* Ga3As2Sb (space group Imm2), -1% biaxial strain in the (100) plane: PBEsol energy relative to the unstrained cell 2.200 meV/atom, mean in-plane stress, positive in tension -1.383 GPa
* Cu5Co3Ru2 (space group P-6m2): PBEsol computed band gap 0.0 eV
* half-Heusler PtTiGe, -0.8% biaxial strain in the (001) plane: PBEsol (remark: without LO-TO splitting) highest zone-center phonon frequency 252 cm-1
* Ta3Be2 (space group P4/mbm): PBE density of states within about 0.2 eV of the Fermi level 0.769 states/eV per atom